DFT results

| Compound | System | Theory | Remark | Segregation energy from a substitutional site in bulk CoSi2 (negative if bound) [eV] |
|---|---|---|---|---|
| tungsten substituted for silicon at the coincidence interface between silicon-terminated CoSi2(111) and ruthenium (0001) | substituting for Si 2.5 Å from the interface plane, one solute atom per 0.86 nm², matched at 7:13 surface cells, rotated by 5.2°, Ru strained by 2% and 2% | r²SCAN | not checked against measurements; an idealized interface, with no sites tried inside the Ru | 0.21 |
| Mn substituting for Si at the Σ3 (112)[1-10] symmetric tilt grain boundary in fluorite CoSi2 | substituting for Si 1.3 Å from the boundary plane, one solute atom per 1.04 nm² | r²SCAN | not checked against measurements | -0.94 |